First-principles data

Q: What does GGA-PBEsol give for tetragonal AgInO (space group No. 123) (under 2.5 GPa)?
A: The cell volume per atom is 16.4 Å^3/atom.

Q: What does MACE-MPA-0+D3(BJ) (machine-learned potential) give for rhombohedral ordered MoS1.5Se0.5 (space group No. 160) (under biaxial strain of -2% in the (0001) plane)?
A: The strain energy Es is 15.76 meV per atom and the half-trace of the in-plane stress tensor (compression negative) is -7.200 GPa.

Q: What does r2SCAN+D3(BJ) give for tetragonal ordered Ba0.5Sr0.5TiO3 (space group No. 99) (uniaxial strain ∥ [100]: +1.2%)?
A: The softest optical mode frequency at q = 0 (negative if unstable) is -169.5 cm^-1.

Q: What does LDA give for MoVS4 (space group P-6m2)?
A: The magnetization M is 0.07 μ_B/atom.